With r²SCAN+rVV10, we obtain for C15H15Cl5Cu5N3S3 in No. 8 an effective mass of electrons of 3.40 m_e.
Calculations on CoU2O6 in No. 150 with r²SCAN+U yield an effective mass of electrons of 22.00 m_e.